PbSnS3 (R3m); DFT-LDA (remark: doubtful: it includes the strain energy of another functional's geometry); formation energy from the elements: -0.4 eV per atom
AgNO3 (R-3c); PBE+D3(BJ) (remark: doubtful: it includes the strain energy of another functional's geometry); formation energy from the elements: -0.3 eV per atom [measured: AgNO3 (Pbca): formation enthalpy -124.4 kJ/mol, or -0.2579 eV/atom (298 K)]